Simulation summary

Bi2InCuCs2 (space group Ibam, orthorhombic); DFT (PBEsol); mass per unit volume: 6.69 g/cm^3; energy relative to competing phases: 122 meV per atom; N(E_F): 0.21 per eV per atom
AlCaNaGeO5 (space group P2_1, monoclinic); DFT (r2SCAN); B_0: 105 GPa
AlCsGeO4 (space group Pna2_1, orthorhombic), neutral vacancy on the O sublattice (VO); DFT (r2SCAN); change in net spin moment caused by a single vacancy: 0.00 μ_B
AlRuFe2Sc2 (space group Cmcm, orthorhombic); DFT (r2SCAN); atomic volume: 15.8 Å3/atom
Cs2Sc4O7 (space group P21/c); DFT (r2SCAN); ΔH_f: -3.27 eV atom⁻¹
Al2Ni5Co (space group I4/mmm, tetragonal); DFT (r2SCAN); mass per unit volume: 7.63 g/cm^3; energy relative to competing phases: 43 meV per atom; E_coh: 4.76 eV atom⁻¹; N(E_F): 0.62 per eV per atom
Pd2YLi2 (space group P4/mmm, tetragonal), H in an interstitial position (H_i); DFT (r2SCAN); binding energy of an extra hydrogen atom to the host lattice: 0.36 eV; volume change on inserting one H atom: 4.3 Å3; change in total magnetic moment of the cell on adding one H atom: 0.00 μ_B
Ir4ThCsSi4(0 0 1) surface (space group P4/mmm, tetragonal); DFT (r2SCAN); vacuum work function: 0.75 eV